According to HSE06 ΔSCF on r2SCAN+rVV10 geometries, a surface Al atom (bonded to F and 3 O, and to Cl of the adsorbate; 1.6 Å below the adsorbate-free surface's top heavy atom) beside intact adsorbed AlMe2Cl on amorphous Al2O3 with 7.2 F per nm² (coverage 0.90 per nm²) (remark: its lab check passed, but had no case like this; one small patch, and a learned potential made the glass; the surface is metastable, as it has a lower form; a bond of the surface opens) has a core-level Al 2p3/2 binding-energy shift (relative to the substrate's own line) of 0.59 eV. At the PBEsol ΔSCF on r2SCAN+rVV10 geometries level, a surface Al atom (bonded to 6 Ni and 4 Al, and to Co of the adsorbate; level with the adsorbate-free surface's top heavy atom) beside intact adsorbed CoCp(CO)2 on clean NiAl(110) (adsorbate coverage of 1.08 per nm²) (remark: its lab check passed, but had no case like this) shows a core-level Al 2p3/2 binding-energy shift (relative to the substrate's own line) of -0.01 eV. According to r2SCAN ΔSCF on r2SCAN+rVV10 geometries, an Al atom (in AlClH2N; bonded to N and Cl, and to 2 N of the surface) of the adsorbed product of the step N-AlMeCl* + NH3 → N-AlCl(NH2)* + CH4 (earlier: AlMe2Cl monomer binds at N-H and loses Me as CH4) on AlN(10-10) with one NH$_{2}$ on each surface Al atom and one H on each surface N atom (adsorbate coverage of 1.08 per nm²) (remark: its lab check passed, but had no case like this; the product may have lower forms) has a core-level Al 2p3/2 binding-energy shift (relative to the substrate's own line) of 0.70 eV, an initial-state part of the Al 2p3/2 shift (relative to the substrate's own line) of 0.27 eV and a final-state (screening) part of the Al 2p3/2 shift (relative to the substrate's own line) of 0.43 eV. At the r2SCAN ΔSCF on r2SCAN+rVV10 geometries level, a surface Al atom (bonded to 6 Ru and 3 Al, and to Ti of the adsorbate; 0.1 Å below the adsorbate-free surface's top heavy atom; one of 2 alike) beside reacted TiCl4 (split into Cl3Ti (on Al and Ru) and Cl (on Al and Ru)) on clean RuAl(110) (adsorbate coverage of 1.00 per nm²) (remark: its lab check passed, but had no case like this; other products may be lower) shows a core-level Al 2p3/2 binding-energy shift (relative to the substrate's own line) of 0.24 eV, an initial-state part of the Al 2p3/2 shift (relative to the substrate's own line) of 0.47 eV and a final-state (screening) part of the Al 2p3/2 shift (relative to the substrate's own line) of -0.23 eV.